{"compound": "Al8 Au4 Ga1 Sr1", "space_group": "P4mm, tetragonal", "method": "r2SCAN", "absorption cross section per particle volume (C_abs/V) for a small sphere immersed in water, 400 to 700 nm [μm²/μm³]": 19, "absorption cross section per particle volume (C_abs/V) for a small sphere immersed in water, 700 to 1350 nm [μm²/μm³]": 5.3}
{"compound": "Cd(OH)Br", "space_group": "P63mc", "method": "r²SCAN with spin–orbit coupling", "spin splitting of the valence band [meV]": 0.00, "spin splitting of the conduction band [meV]": 0.00, "conduction-band spin-splitting constant α [eV Å]": 0.13}
{"compound": "Hf4 Nb1 Sc1 Si4", "space_group": "P4/m, tetragonal", "method": "r2SCAN", "average volume per atom [A^3/atom]": 17.7}
{"compound": "Rh4B3", "space_group": "R-3m", "method": "r2SCAN", "ρλ product along the least favorable axis [×10⁻¹⁶ Ω m²]": 13.7}